Simulation summary

crystal & symmetry & method & remark & result \\
\hline
CuVS$_{2}$ & R3m & r2SCAN meta-GGA & With all its spins parallel, the crystal lies 75 meV per spin above this order in r2SCAN, which is far less than in the model. So its spins don't follow the model, and none of these values can be relied on & mean spins with what they induce (V) 0.96 μB \\
Cs$_{2}$MnVSe$_{4}$ & Fddd & r2SCAN meta-GGA & - & mean spins with what they induce (Mn) 4.5 μB; mean spins with what they induce (V) 0.52 μB \\
CoMn$_{5}$O$_{12}$ & C2/m & r2SCAN+U+rVV10 & - & mean spins with what they induce (Co) 1 μB \\
Ru$_{2}$VGe & P4/mmm & r2SCAN meta-GGA & - & mean spins with what they induce (V) 0.95 μB \\
Sr$_{2}$FeNbO$_{6}$ & P4/mmm & r2SCAN meta-GGA & - & mean spins with what they induce (Fe) 4.83 μB \\
Rb$_{2}$Ni(H$_{2}$P$_{2}$O$_{7}$)$_{2}$·2H$_{2}$O & P-1 & r2SCAN+U & - & mean spins with what they induce (Ni) 2 μB \\
Mg$_{14}$ZnFeO$_{16}$ & P4/mmm & r2SCAN meta-GGA & - & mean spins with what they induce (Fe) 3.94 μB \\
VCrIr$_{2}$ & P4/mmm & r2SCAN meta-GGA & - & mean spins with what they induce (Cr) 2.12 μB \\
Mn$_{2}$PaF$_{11}$ & C2/c & r2SCAN+U & - & mean spins with what they induce (Mn) 4 μB \\
Cs$_{3}$CrCl$_{7}$ & P2$_{1}$/c & r2SCAN meta-GGA & - & mean spins with what they induce (Cr) 2 μB \\
BaMo(AsO4)2 & P-3 & r2SCAN+U & - & mean spins with what they induce (Mo) 2 μB \\
cesium lead vanadium bromide CsPbVBr6 & C2, monoclinic & r2SCAN+U+rVV10 & - & mean spins with what they induce (V) 2 μB \\